{"compound": "Ti3CTe", "space_group": "No. 62", "method": "r2SCAN+rVV10", "magnetic moment per atom [Bohr magnetons per atom]": 0.0}
{"compound": "yttrium silicide Y2Si5", "space_group": "No. 1", "method": "r²SCAN", "volume [Å³/atom]": 20}
{"compound": "aluminum selenide Al2Se3", "space_group": "No. 160", "method": "r2SCAN+rVV10", "ΔH_f [eV per atom]": -1.0, "experimental value": "Al2Se3 (phase not stated): formation enthalpy = -135.5 kcal/mol (298 K, combustion microbomb calorimetry)"}
{"compound": "K2Ba2SCl4", "space_group": "No. 36", "method": "r²SCAN", "calculated band gap [eV]": 3.5}
{"compound": "ZnGa2S4", "space_group": "Imma", "system": "(011) surface", "method": "r²SCAN", "surface energy γ [J/m^2]": 0.1}
{"compound": "manganese tantalum nitride MnTaN", "space_group": "No. 129", "system": "j: 1.0, double counting: following, bands: r2scan, kelvin: 600", "method": "r2SCAN+DMFT at 600 K with J = 1 eV, paramagnetic", "band gap of the paramagnetic state from DMFT [eV]": 0.0, "largest single-axis instantaneous local moment from dynamical mean-field theory [μ_B]": 2.78}
{"compound": "CoSnWO6", "space_group": "P2/c", "method": "r2SCAN+U+rVV10", "magnetic moment per atom [Bohr magnetons per atom]": 0.0}
{"compound": "BaMoS3", "space_group": "P21/m", "method": "r²SCAN", "crystallographic density D_x [g/cm^3]": 4.19, "energy relative to competing phases [meV atom⁻¹]": 56, "energy of cohesion [eV per atom]": 4.81}